[r2SCAN] Zn3S2Se [P3m1], +1.5% biaxial strain in the (0001) plane: electron effective mass m* = 0.17 mₑ
[MS2] tetragonal lead zirconate (PbZrO₃) [P4mm, No. 99]: electron effective mass m* = 0.32 mₑ
[PBE] wolframite nickel tungstate, +0.75% biaxial strain parallel to (001): electron effective mass m* = 0.98 mₑ
[PBE] monoclinic Na₂LaLuS₄ [C2/m, No. 12] (remark: doubtful): electron effective mass m* = 0.63 mₑ
[WC] monoclinic ordered In₀.₂₅Ga₀.₂₅Al₀.₅As₀.₂₅P₀.₅Sb₀.₂₅ [Pm, No. 6] (remark: doubtful: the gap is so narrow that the bands may be inverted): electron effective mass m* = 0.12 mₑ
[MS2] tetragonal ordered Zr₀.₂₅Hf₀.₇₅O₂ [I4̄2d, No. 122]: electron effective mass m* = 0.64 mₑ
[PBEsol] monoclinic ordered MgGe₀.₅Si₀.₅N₂ [Pc, No. 7], under uniaxial strain of +1.2% in the [100] direction: electron effective mass m* = 0.30 mₑ
[PBE] cubic barium titanate, +2% biaxial strain parallel to (001): electron effective mass m* = 0.63 mₑ; vs expt.: unstrained BaTiO3 (phase not stated): electron mass = 10 m_e (smallest effective mass, slightly oxygen-deficient)